Simulation summary

compound & symmetry & system & theory & result \\
\hline
As2La2Ni2SiSn & P4mm & +1% biaxial strain in the (001) plane & r²SCAN & volume per atom 21.9 Å^3/atom \\
Ti3Mo2Cu & P-3m1 & - & MACE-MPA-0 (machine-learned potential) & incompressibility 143 GPa \\
Ag12Sn2BiP & I4/mmm & - & MACE-MPA-0 (machine-learned potential) & single-crystal elastic constant C44 20.91 GPa; VRH Poisson's ratio 0.407; longitudinal acoustic velocity (polycrystalline average) 3.071 km s⁻¹; transverse acoustic velocity vT in polycrystalline form 1.217 km s⁻¹; ΘD (elastic) 152.8 K \\
AlBa2BrO3 & P4/nmm & - & r²SCAN & mass density 5.501 g/cm^3; mean nearest-neighbor separation 2.323 Å; a 3.934 Å; lattice constant c 16.75 Å; avg. NN distance at the Al site (5 neighbors) 1.957 Å \\